{"formula": "MoAs2", "sg": "Cmc2_1", "case": "neutral molybdenum vacancy, 36-atom host supercell, As-rich regime", "xc": "HSE06 hybrid DFT", "remark": "doubtful: it includes the strain energy of another functional's geometry", "formation energy E_f [eV]": 1.5}
{"formula": "HfTi3Pd2", "sg": "P4mm", "xc": "DFT (PBEsol)", "elastic stiffness c33 [GPa]": 181.6, "elastic stiffness c44 [GPa]": 86.83, "Poisson's ratio from the Hill-averaged bulk and shear moduli": 0.320, "aggregate compressional wave velocity V_P [km s⁻¹]": 5.117, "S-wave velocity of the polycrystalline material [km s⁻¹]": 2.634, "Debye temperature Θ_D from the average sound velocity [K]": 345.7}
{"formula": "Ag2CuAl2", "sg": "R-3m", "xc": "EAM (force field)", "Voigt–Reuss–Hill shear modulus [GPa]": 33.96, "Hill-averaged Young's modulus [GPa]": 92.16, "elastic stiffness c11 [GPa]": 174.8, "elastic stiffness c12 [GPa]": 89.91, "elastic stiffness c13 [GPa]": 73.43, "elastic stiffness c33 [GPa]": 149.3}
{"formula": "SrPtGa3", "sg": "Cmcm", "case": "(100) facet, d_slab = 12.6 Å", "xc": "HSEsol", "work function Φ [eV]": 3.9}
{"formula": "Ta2CN", "sg": "Cmc2_1", "case": "oxygen replacing nitrogen, 1/8 substitution", "xc": "r2SCAN meta-GGA", "substitutional energy [eV]": -1.9}
{"formula": "SrCa3Zr4O12", "sg": "Pm", "xc": "DFT (PBEsol)", "volume per atom [Å^3/atom]": 13}
{"formula": "BaYF5", "sg": "P4/mmm", "case": "neutral barium vacancy, 28-atom supercell, referenced to the pure elements", "xc": "MACE-MPA-0+D3(BJ) (machine-learned potential)", "formation energy E_f [eV]": 12.7}
{"formula": "K3BiAs6Se12", "sg": "P-3", "case": "neutral selenium self-interstitial, 44-atom supercell", "xc": "HSE06 hybrid DFT", "computed max. energy gap near E_F [eV]": 2.136, "computed HOMO-LUMO energy gap ΔE_HL [eV]": 2.136}
{"formula": "Nb4ZnSi", "sg": "P4/mcc", "case": "neutral niobium vacancy, 24-atom supercell", "xc": "optB88-vdW", "electronic DOS in a window of about ±0.4 eV centered on the Fermi energy [states/eV per atom]": 0.781}
{"formula": "Mg3Cd2Zn3O8", "sg": "Cm", "case": "neutral zinc vacancy (site 2 of 3), 32-atom supercell, referenced to the pure elements", "xc": "r2SCAN meta-GGA", "formation energy E_f [eV]": 6.0}
{"formula": "InNiO3", "sg": "Pnma", "xc": "DFT-LDA", "computed band gap [eV]": 0.0}
{"formula": "NbAu2", "sg": "P6/mmm", "case": "Re substituting for Au, 8.33% Re", "xc": "mBEEF", "electronic DOS in a window of about ±0.4 eV centered on the Fermi energy [states/eV per atom]": 0.491}
{"formula": "VOF", "sg": "Pnma", "case": "(100) surface, 10.5 Å film", "xc": "MS1", "remark": "doubtful: it includes the strain energy of another functional's geometry", "surface energy γ [J/m2]": 0.8}
{"formula": "Pd2GeO6", "case": "F substituting for O (next to 2 Ge and 1 Pd) in a sheet, 1 in 30", "xc": "HSE06 hybrid DFT", "conduction band minimum below the vacuum level [eV]": 5.9}
{"formula": "TiBiAl2O6", "sg": "R3", "case": "ruthenium replacing titanium, 1/4 substitution", "xc": "vdW-DF2", "electronic DOS in a window of about ±0.4 eV centered on the Fermi energy [states/eV per atom]": 0.247, "near-E_F spin polarization [%]": 62.38, "total spin magnetic moment of the cell [μ_B]": 2.004, "maximum spin magnetic moment on a single atom [μ_B]": 0.611}
{"formula": "Sc4C2F3", "case": "nitrogen replacing carbon in a sheet, 1/8 substitution", "xc": "r2SCAN meta-GGA", "electronic DOS in a window of about ±0.4 eV centered on the Fermi energy [states/eV per atom]": 0.292}
{"formula": "Ga4Al3As7", "sg": "R3", "case": "neutral antisite gallium on the arsenic sublattice (next to 2 Al and 2 Ga), 56-atom supercell, referenced to the pure elements", "xc": "DFT (PBEsol)", "remark": "doubtful", "formation energy E_f [eV]": 2.5}
{"formula": "VZnGa2", "sg": "I-4m2", "case": "(100) surface, 9.1 Å film", "xc": "MVS", "remark": "doubtful", "work function Φ [eV]": 4.5}
{"formula": "Zr3N2", "sg": "Immm", "case": "neutral nitrogen vacancy, 35-atom supercell", "xc": "r2SCAN+SOC", "electronic DOS in a window of about ±0.4 eV centered on the Fermi energy [states/eV per atom]": 0.445}
{"formula": "Au3Cu2", "sg": "Immm", "case": "(001) facet, d_slab = 7.5 Å", "xc": "HSE06 hybrid DFT", "electronic DOS in a window of about ±0.2 eV centered on the Fermi energy [states/eV per atom]": 0.210}
{"formula": "La2PdO2", "sg": "I4/mmm", "case": "(101) facet, d_slab = 11.3 Å", "xc": "DFT (PBEsol)", "computed band gap [eV]": 0.0}
{"formula": "FeCo2PdNi4", "sg": "Pmmm", "xc": "r2SCAN-L", "electronic DOS in a window of about ±0.4 eV centered on the Fermi energy [states/eV per atom]": 0.942, "near-E_F spin polarization [%]": -66.03, "maximum spin magnetic moment on a single atom [μ_B]": 2.773}
{"formula": "SrTcO3", "sg": "Imma", "case": "neutral strontium vacancy, 30-atom supercell", "xc": "r2SCAN meta-GGA", "electronic DOS in a window of about ±0.4 eV centered on the Fermi energy [states/eV per atom]": 0.605}
{"formula": "B2 TiRu", "sg": "Pm-3m", "case": "erbium replacing titanium, 1/16 substitution", "xc": "DFT (PBEsol)", "substitutional energy [eV]": 1.7}